Computed values

formula	case	theory	remark	result
cobalt at a Σ = 7 (111) twist boundary in an fcc copper bicrystal	1.16 nm² per solute atom	r²SCAN	only its sign was checked against measurements	change in Griffith work of interfacial separation per solute atom (Rice-Wang, negative if embrittling), solute at the energetically preferred site on either fracture surface 0.01 eV; segregation-induced change in ideal work of fracture per unit area, solute at its most stable site on either fracture surface 0.00 J/m²
bcc Mo Σ5 (310)[001] symmetrical tilt grain boundary with Ni impurity	0.78 nm² per solute atom	PBEsol	only its sign in r2SCAN was checked against measurements	change in Griffith work of interfacial separation per solute atom (Rice-Wang, negative if embrittling), solute at the energetically preferred site on either fracture surface -0.75 eV